Within MACE-MPA-0 (machine-learned potential), Ca₃ZnO₄ [P-43m, No. 215] is found to have a formation enthalpy of -2.5 eV/atom.